Simulation summary

Q: What does MACE-MPA-0 (machine-learned potential) give for CaCeZr2O7 (space group Imma)?
A: The K_0 is 142 GPa.

Q: What does PBE give for Zr2NbMo2C5 (space group I4/mmm)?
A: The V/N is 12 Å³/atom.

Q: What does r2SCAN give for Na2LiNiO3 (sodium lithium nickel oxide) (space group P4_2/mnm)?
A: The total magnetic moment per atom is 0.0 μB per atom.

Q: What does SevenNet-l3i5 (machine-learned potential) give for HfZrGe2O8 (space group I-4m2)?
A: The K_0 is 197 GPa.

Task: estimate the PBE result for Sn5SiGe6 (space group P31m) (strained +3% in shear between [1-100] and [11-20]).
Answer: strain energy per atom 2.643 meV per atom and shear stress σ_s 0.942 GPa

Q: What does PBE+D3 give for luzonite-type In0.75Ga0.25As (space group P-43m) ((001) plane strained biaxially by +3%, remaining dimensions unchanged)?
A: The strain energy per atom is 16.99 meV per atom and the avg. in-plane stress (+ = tension) is 3.150 GPa.

Task: estimate the PET-MAD-S 1.6 (machine-learned potential) result for ordered Hf0.75Zr0.25O2 (space group P-4m2) (-1.6% (100) biaxial strain).
Answer: V/N 11 Å³/atom

Q: What does PET-OMat-S+D3(BJ) (machine-learned potential) give for a sheet of ZrSSe?
A: The mean 2D Young's modulus is 67.63 N/m.

Q: What does r2SCAN give for NiCo2Si (nickel cobalt silicide) (space group Fm-3m) (remark: doubtful)?
A: The formation energy per atom is -0.3 eV atom⁻¹.

Q: What does MACE-MPA-0 (machine-learned potential) give for Ta5VN3 (tantalum vanadium nitride) (space group Cm)?
A: The Voigt–Reuss–Hill shear modulus is 109.5 GPa, the aggregate Young's modulus Y (VRH) is 292.2 GPa, the Hill-averaged Poisson ratio is 0.335, the longitudinal wave speed c_L in a polycrystal is 5.604 km s⁻¹, the polycrystalline transverse sound velocity is 2.794 km s⁻¹ and the Debye temperature from elastic wave velocities is 395.7 K.

Task: estimate the HSE06 result for Mg3ZnO4 (space group R-3m).
Answer: theoretical VBM–CBM gap 4.9 eV

Q: What does SevenNet-0 (machine-learned potential) give for ordered In0.75Ga0.25Sb (space group P-43m)?
A: The lowest ω_opt(Γ) (< 0 if imaginary) is 48.35 1/cm.